Simulation summary

Q: What does DFT (PBE) give for a (010)-oriented surface of orthorhombic PtSi (3.6 Å slab) (remark: doubtful: it includes the strain energy of another functional's geometry)?
A: The specific surface energy is 1.12 J/m^2.